Calculated properties

Q: What does r2SCAN meta-GGA give for the Pt–vacancy pair moving on the Mo sublattice in bcc Mo?
A: The migration barrier (in all three dimensions) is 1.51 eV, the top of the highest hop in which the guest moves is 0.95 eV, the activation energy of diffusion is 3.93 eV, the vacancy formation energy is 3.07 eV and the solute-vacancy binding energy (positive if they attract) is 0.65 eV.